Computed values

Formula  Space group  Case  Method  Remark  Formation energy [eV]
Ga1 Mn1 Pd2  P4/mmm  neutral missing Ga atom, 32-atom simulation cell, with respect to the elemental phases  r2SCAN  doubtful: it includes the strain energy of another functional's geometry  1.26